{"compound": "hydrogen interstitial (H_i) in a-InGaZnO₄ quenched at a rate of 3 K/ps", "system": "168-atom sample no. 2", "method": "HSE06 + transition-state theory with r²SCAN prefactors", "remark": "a learned potential made the glass; the activation energy is too high, to judge by measurements", "log10 of the defect diffusion coefficient in cm²/s for charge state +1 at 100 °C": -18.2, "log10 of the defect diffusion coefficient in cm²/s for charge state +1 at 200 °C": -14.7}